PBEsol on rescaled r2SCAN geometries gives a free-standing [110] nanowire (d = 0.81 nm) of Mo3Al [Pm-3n] (24 atoms per repeat, as Al6Mo18, 300 K, current along the wire) (remark: not checked against measurements; functionals differ widely on its moments; its moments gain little, and may vanish with more k-points) a ballistic conductance G_b of 1.96 G₀, an area-normalized ballistic conductance of 0.296 ×10¹⁵ S/m², a bulk-normalized ballistic conductance per area of 0.611 and a conductivity normalised by its bulk value at the same constant τ of 0.135. PBEsol on rescaled r2SCAN geometries predicts that a free-standing [001] nanowire (d = 0.43 nm) of TiSi2 [Fddd] (with a the shortest axis and c the longest, 9 atoms per repeat, as Ti3Si6, 300 K, current along the wire) (remark: not checked against measurements; partly reconstructed from the ideal cut) has a G_ball (ΔE_F = -0.2 eV) of 0.475 G₀, a G_ball (ΔE_F = -0.1 eV) of 0.523 G₀, a G_ball (ΔE_F = +0.1 eV) of 0.502 G₀ and a G_ball (ΔE_F = +0.2 eV) of 0.0894 G₀.